Computed values

* amorphous indium-gallium oxide (2:1 In:Ga), random atom, defect-free: LAK ΔSCF on r2SCAN geometries (remark: not checked against measurements; a learned potential made the glass) average Ga 2p binding energy shift of 16 sites with respect to the Ga average in the defect-free film 0.01 eV, Ga 2p BE shift vs. the defect-free film's Ga mean (lowest of 16 sites) -0.67 eV, Ga 2p chemical shift with respect to the average Ga 2p binding energy in the defect-free film, highest of 16 sites 0.48 eV, 1-standard-deviation spread of the Ga 2p XPS chemical shift over 16 sites 0.28 eV, average Ga 2p binding energy shift of the 7 Ga atoms coordinated by 4 O, with respect to the Ga average in the defect-free film 0.07 eV, average Ga 2p binding energy shift of the 8 Ga atoms coordinated by 5 O, with respect to the Ga average in the defect-free film 0.04 eV
* amorphous gallium-zinc oxide (2:1 Ga:Zn), Ga atom (with a share of the trapped electrons; neighbours O at 1.88, 1.89 and 1.93 Å; nearest metal Ga at 2.56 Å; 1.65 Å from the defect) at an O vacancy (charge 0; the missing O was bonded to 2 Ga and 1 Zn; nearest metals Ga at 1.4 Å, Ga at 1.6 Å, Zn at 2.4 Å, Ga at 3.1 Å and Ga at 3.3 Å): r2SCAN ΔSCF (remark: not checked against measurements; a learned potential made the glass) ΔBE(Ga 2p) relative to the Ga mean in the defect-free film -0.39 eV
* amorphous indium-gallium oxide (1:5 In:Ga), Ga atom (neighbours O at 1.87, 1.90, 1.96 and 1.98 Å; H at 1.61 Å; nearest metal Ga at 2.75 Å; 1.61 Å from the defect) at an O vacancy with two H 3.9 and 4.1 Å away (charge 0; as two H on metals; the missing O was bonded to 3 Ga; the metals nearest to the vacant site are Ga at 2.1 Å, Ga at 2.1 Å, Ga at 2.8 Å, Ga at 2.9 Å and Ga at 2.9 Å): LAK ΔSCF on r2SCAN geometries (remark: not checked against measurements; a learned potential made the glass; includes a lasting rearrangement of the glass) ΔBE(Ga 2p) relative to the Ga mean in the defect-free film -0.67 eV
* amorphous gallium-zinc oxide (5:1 Ga:Zn), Ga atom (with a share of the trapped electrons; neighbours O at 1.84, 1.94 and 2.00 Å; nearest metal Ga at 2.46 Å; 1.52 Å from the defect) at an O vacancy (charge 0; the missing O was bonded to 3 Ga; nearest metals Ga at 1.5 Å, Ga at 1.6 Å, Ga at 2.1 Å, Ga at 3.6 Å and Ga at 3.7 Å): HSE06 ΔSCF on r2SCAN geometries (remark: not checked against measurements; a learned potential made the glass) ΔBE(Ga 2p) relative to the Ga mean in the defect-free film -0.17 eV
* amorphous Ga2O3, Ga atom (with a share of the trapped electrons; neighbours O at 1.90, 1.90 and 1.91 Å; nearest metal Ga at 2.41 Å; 1.65 Å from the defect) at an O vacancy holding one H (charge -1; as H on metal; the missing O was bonded to 3 Ga; nearest metals Ga at 1.7 Å, Ga at 1.7 Å, Ga at 2.0 Å, Ga at 3.3 Å and Ga at 3.3 Å): r2SCAN ΔSCF (remark: not checked against measurements; a learned potential made the glass; metals trap two of the electrons; without the cell's charged background, about 0.2 eV higher per unit of positive charge) ΔBE(Ga 2p) relative to the Ga mean in the defect-free film -1.03 eV
* amorphous phase of In-Ga-Zn-O with 1:4:1 cation stoichiometry, Ga atom (with a share of the trapped electrons; neighbours O at 1.96, 2.05, 2.05 and 2.16 Å; nearest metal Ga at 2.88 Å; 1.78 Å from the defect) at an O vacancy (charge 0; the missing O was bonded to 1 In and 2 Ga; nearest metals Ga at 1.8 Å, In at 1.8 Å, Ga at 2.6 Å, Ga at 3.3 Å and Ga at 3.3 Å): HSE06 ΔSCF on r2SCAN geometries (remark: not checked against measurements; a learned potential made the glass) ΔBE(Ga 2p) relative to the Ga mean in the defect-free film -0.42 eV
* amorphous gallium-zinc oxide (1:1 Ga:Zn), Ga atom (neighbours O at 1.83, 1.85, 1.86 and 1.98 Å; nearest metal Zn at 3.01 Å; 3.7 Å from the defect) at interstitial H (charge +1; as a hydroxyl; nearest metals Ga at 2.4 Å, Zn at 2.4 Å, Ga at 3.0 Å, Zn at 3.1 Å and Zn at 3.5 Å): r2SCAN ΔSCF (remark: not checked against measurements; a learned potential made the glass; without the cell's charged background, about 0.2 eV higher per unit of positive charge) ΔBE(Ga 2p) relative to the Ga mean in the defect-free film 0.27 eV